{"compound": "Y5Sc4In4", "space_group": "P-1", "system": "Hf substituting for Sc, 1 in 8", "method": "mBEEF", "density of states within about 0.4 eV of the Fermi level [states/eV per atom]": 0.947}
{"compound": "Ca2GaAl2", "space_group": "C2/m", "system": "Li_Ga, 1 in 6", "method": "HSE06 hybrid DFT", "density of states within about 0.4 eV of the Fermi level [states/eV per atom]": 0.408}
{"compound": "Mg3Pt2Au", "space_group": "P4/mmm", "system": "V_Au×, 54-atom cell", "method": "rev-vdW-DF2", "remark": "doubtful", "density of states within about 0.4 eV of the Fermi level [states/eV per atom]": 0.258}
{"compound": "Zr3S3Se2Te", "space_group": "P3m1", "method": "rVV10", "remark": "doubtful", "density of states within about 0.4 eV of the Fermi level [states/eV per atom]": 0.257}
{"compound": "Ta2Co3Ni3Al4", "space_group": "I4/mmm", "method": "LDA (VWN)", "remark": "doubtful: the average over energy may be far from the value at the Fermi level itself, and can even change the other way", "density of states within about 0.4 eV of the Fermi level [states/eV per atom]": 0.671}
{"compound": "RbTcF6", "space_group": "R-3m", "method": "vdW-DF-C09", "remark": "doubtful: the average over energy may be far from the value at the Fermi level itself, and can even change the other way", "density of states within about 0.4 eV of the Fermi level [states/eV per atom]": 1.032}
{"compound": "CrFePd5Pt", "space_group": "Amm2", "method": "MS-PBEl", "density of states within about 0.4 eV of the Fermi level [states/eV per atom]": 0.953, "spin polarisation near the Fermi level [%]": 18.00, "largest spin moment on one atom [μB]": 3.500}
{"compound": "Ca2Mg3Pd", "space_group": "R-3m", "method": "r2SCAN meta-GGA", "density of states within about 0.4 eV of the Fermi level [states/eV per atom]": 0.583}
{"compound": "Au7Ag5", "space_group": "C2/m", "system": "Zn_Ag (next to 5 Ag and 7 Au), 1 in 15", "method": "HSE06 hybrid DFT", "remark": "doubtful", "density of states within about 0.4 eV of the Fermi level [states/eV per atom]": 0.202}
{"compound": "TaW2B4", "space_group": "Immm", "method": "DFT (PBEsol)", "density of states within about 0.4 eV of the Fermi level [states/eV per atom]": 0.321}
{"compound": "Ba2Sr3InGa5", "space_group": "P-6m2", "system": "V_Ga× (4-fold site), 33-atom cell", "method": "HSE12s", "density of states within about 0.4 eV of the Fermi level [states/eV per atom]": 0.521}
{"compound": "PdNi4In", "space_group": "F-43m", "system": "Cd_In, 1 in 4", "method": "r²SCAN+rVV10", "density of states within about 0.4 eV of the Fermi level [states/eV per atom]": 1.077}
{"compound": "Mg6Ga5N", "space_group": "R-3c", "system": "Si_Ga (10-fold site), 1 in 10", "method": "r²SCAN+SOC", "density of states within about 0.4 eV of the Fermi level [states/eV per atom]": 0.264}
{"compound": "Pt3B", "space_group": "P6322", "system": "Se_B, 1 in 6", "method": "WC", "density of states within about 0.4 eV of the Fermi level [states/eV per atom]": 0.520}
{"compound": "In2Al2P3Sb", "space_group": "R3m", "system": "Te substituting for Sb, 1 in 4", "method": "r2SCAN meta-GGA", "density of states within about 0.4 eV of the Fermi level [states/eV per atom]": 0.188}
{"compound": "Ti2Pd3In", "space_group": "P-3m1", "system": "Zr substituting for Ti (next to 3 In, 8 Pd and 3 Ti), 1 in 12", "method": "HSE06 hybrid DFT", "density of states within about 0.4 eV of the Fermi level [states/eV per atom]": 0.593}
{"compound": "Ca3Mg3In8", "space_group": "C2/m", "method": "DFT (PBEsol)", "density of states within about 0.4 eV of the Fermi level [states/eV per atom]": 0.355}
{"compound": "Ru2Al3", "space_group": "I4/mmm", "system": "Au_Al (next to 6 Al and 8 Ru), 1 in 15", "method": "v2-sregTM", "density of states within about 0.4 eV of the Fermi level [states/eV per atom]": 0.288}
{"compound": "Ir2InO6", "space_group": "P-31m", "method": "r2SCAN meta-GGA", "density of states within about 0.4 eV of the Fermi level [states/eV per atom]": 0.478, "spin polarisation near the Fermi level [%]": -45.04, "largest spin moment on one atom [μB]": 0.743}
{"compound": "Mg8In", "space_group": "I4/mmm", "system": "B_i×, 27-atom cell", "method": "OFR2", "density of states within about 0.4 eV of the Fermi level [states/eV per atom]": 0.367}
{"compound": "T′-La2CuO4", "system": "Rh_Cu, 1 in 5", "method": "HSE06 hybrid DFT", "remark": "doubtful: the cells may be in different spin or electronic states, so their differences needn't come from the stated change", "density of states within about 0.4 eV of the Fermi level [states/eV per atom]": 0.040, "net spin moment of the cell [μB]": 5}
{"compound": "Ta2PdS6", "space_group": "C2/m", "system": "vanadium substitutional on tantalum, 16.7% V", "method": "rVV10", "density of states within about 0.4 eV of the Fermi level [states/eV per atom]": 0.179}
{"compound": "ZrN", "space_group": "P-62m", "method": "HSE06 hybrid DFT", "density of states within about 0.4 eV of the Fermi level [states/eV per atom]": 0.449}
{"compound": "Ni2CuAl3", "space_group": "P21/m", "system": "Cu_Ni× (site 1 of 2), 24-atom cell", "method": "TM", "density of states within about 0.4 eV of the Fermi level [states/eV per atom]": 0.281}
{"compound": "MgTiNi4", "space_group": "F-43m", "system": "Co substituting for Ni, 1 in 16", "method": "optB88-vdW", "density of states within about 0.4 eV of the Fermi level [states/eV per atom]": 0.857}
{"compound": "Ni7Zn", "space_group": "Fm-3m", "method": "WC", "density of states within about 0.4 eV of the Fermi level [states/eV per atom]": 1.307, "spin polarisation near the Fermi level [%]": -44.74, "largest spin moment on one atom [μB]": 0.528}
{"compound": "Ca3Pt7Zn2", "space_group": "C2/m", "system": "Cd_Zn, 1 in 6", "method": "rev-vdW-DF2", "density of states within about 0.4 eV of the Fermi level [states/eV per atom]": 0.519}
{"compound": "HfSeTe", "space_group": "Cm", "system": "Hf_Te× (site 3 of 3), 27-atom cell", "method": "rVV10", "density of states within about 0.4 eV of the Fermi level [states/eV per atom]": 0.477}
{"compound": "HfWSi", "space_group": "Pnma", "system": "Sn substituting for Si, 1 in 8", "method": "r2SCAN meta-GGA", "density of states within about 0.4 eV of the Fermi level [states/eV per atom]": 0.378}
{"compound": "Sr2Cu4GaSn3", "space_group": "P-4m2", "method": "DFT (PBEsol)", "density of states within about 0.4 eV of the Fermi level [states/eV per atom]": 0.422}
{"compound": "Pd3S4", "space_group": "Fd-3m", "system": "Se substituting for S, 1 in 32", "method": "optB88-vdW", "density of states within about 0.4 eV of the Fermi level [states/eV per atom]": 0.461}
{"compound": "BaMg2Ge2", "space_group": "I4/mmm", "system": "Sn_Mg, 1 in 10", "method": "optB88-vdW", "density of states within about 0.4 eV of the Fermi level [states/eV per atom]": 0.400}